First-principles data

As1 Co3 P1 (P2₁/m); r2SCAN+rVV10; total magnetic moment per atom 0.03 μB/atom